Crystal  Symmetry  System  experiment  Theory  Result
alpha-lithium antimonide  -  -  a = 4.71 Å (Na3As type, high-temperature phase), density = 2.96 g/cm³ (hexagonal, calculated from crystal structure)  DFT (PBEsol)  cell length a 4.643 Å; lattice parameter c 8.258 Å; volumetric mass density 3.071 g cm⁻³; mean nearest-neighbor separation 2.681 Å; minimum distance from Sb to its nearest neighbors 2.681 Å; longest Sb bond length in the first coordination shell 2.997 Å
Mo3Co3Cu  R3m  at a pressure of 12 GPa  -  N12  near-Fermi-level density of states (DOS, window half-width ≈ 0.2 eV) 1.108 states/eV per atom; spin polarisation of the electronic states near the Fermi level -1.67 %; max. atomic spin moment ms 0.593 μB